With MACE-MPA-0 (machine-learned potential), we obtain for HfGeSi₂O₈ (space group C222) an average volume per atom of 10.6 A^3/atom.

With DFT (PBE), we obtain for ordered Ba₀.₇₅Sr₀.₂₅O (space group Pm3̄m) (+2.25% [110]/[001] shear strain) an E_strained − E_unstrained of 1.297 meV per atom and a shear stress of 0.885 GPa.

Calculations on ordered K₀.₅Li₀.₅TaO₃ (space group R3) with MACE-MPA-0 (machine-learned potential) yield a C11 of 152.6 GPa, a C12 of 9.86 GPa, a C13 of 33.37 GPa, a C33 of 199.6 GPa and a C44 of -39.09 GPa.

With PET-OMat-S (machine-learned potential), we obtain for Mn₂PI (space group P3m1) (remark: not the ground state; doubtful: it relaxed to a cell whose proportions differ from the given one's by over 8%; without LO-TO splitting) a maximum zone-center phonon frequency (no LO-TO splitting) of 319 cm⁻¹.

With DFT (r2SCAN), we obtain for a sheet of Hf2TiSe6 (+2% uniaxial strain along a shortest lattice vector) a cell length a of 3.782 Å, a unit-cell parameter b of 19.16 Å, a ⟨d_NN⟩ of 2.615 Å, an out-of-plane distance between the outermost atoms of 3.123 Å, a shortest center-to-vertex distance in the Hf coordination polyhedron of 2.636 Å and a longest Hf bond length in the first coordination shell of 2.679 Å.

Calculations on an ultrathin sheet of CdBi₂S₄ with DFT (r2SCAN) yield an EA of 4.93 eV.

Calculations on Rh₂Al₅ (space group P6₃/mmc) (+0.5% biaxial strain parallel to (101̄0)) with DFT (PBEsol) yield an average volume per atom of 15.1 A^3/atom.

Calculations on ordered W₀.₇₅Mo₀.₂₅Si₂ (space group C2/m) (at 4 GPa) with DFT (PBEsol) yield a DOS within ~0.4 eV of E_F of 0.121 states/eV per atom.